crystal, space group, theory, remark, result
perovskite gadolinium manganite, -, DFT (r2SCAN), not the ground state, net magnetization 2.20 Bohr magnetons per atom
rhombohedral Hf3TiVN5, R3m, SG4, -, DOS near EF (about ±0.4 eV) 0.469 states/eV per atom